First-principles data

When an O atom (neighbours Ga at 1.88 Å (which has 4 O), Ga at 1.93 Å (4 O), In at 2.31 Å (6 O); 2.22 Å from the defect) at an O vacancy (charge +2; the missing O was bonded to 1 Ga and 2 Zn; nearest metals Ga at 2.2 Å, Zn at 2.4 Å, Zn at 2.6 Å, Ga at 3.2 Å and Ga at 3.5 Å) in amorphous In-Ga-Zn-O (In:Ga:Zn = 1:4:1) is calculated with r²SCAN with a full core hole (remark: such values missed their lab check; a learned potential made the glass; includes a lasting rearrangement of the glass), the chemical shift of the O K absorption edge onset vs. the same atom with the defect absent is -0.26 eV and the change in oxygen K-edge X-ray absorption centroid energy from that of the same atom without the defect is 0.22 eV.
When a 4-atom Sb cluster on the bare, p(2×2)-reconstructed Ge(100) surface with buckled dimers (lowest heaped or upright form) is calculated with r²SCAN+rVV10, the smallest Sb-Sb separation within the cluster is 2.84 Å, the shortest distance to a surface Ge atom is 2.64 Å, the total Bader charge of the cluster is 0.13 e, the sum of the Hirshfeld spin moments of the cluster atoms is 0.0 Bohr magnetons and the adhesion energy from a single-point free-cluster reference at the supported geometry (positive if bound) is 6.04 eV.
We ran r²SCAN on HSE06 geometries on Al-site Cr in AlN (aluminum nitride) (charge +1, spin 1, about C3v symmetry, nucleus: Al with 4 N at 1.88 to 1.93 Å, 3.13 Å from the atom with the most spin, mean of 6 alike) (remark: the isotropic part lacks core polarization) and found that its isotropic ²⁷Al HFCC is 8.34 MHz and its b(²⁷Al) = (A∥ − A_iso)/2 is 0.96 MHz.
When substitutional Se on the Si site at the 90° Shockley partial dislocation in Si (silicon) [Fd-3m] (Burgers vector 1/6⟨112⟩, line along ⟨110⟩, glide plane (111), core structure: glide set, with the single-period reconstruction, one defect per 15.4 Å of line) is calculated with HSE06 on r²SCAN geometries (remark: the same calculation in r2SCAN missed its lab check; the clean core has a lower form, which was corrected for), the defect–dislocation interaction energy, attraction counted as positive, Fermi energy 0.1 eV above the valence band edge is 0.65 eV and the defect–dislocation interaction energy, attraction counted as positive, Fermi energy 0.98 eV above the valence band edge is 1.59 eV.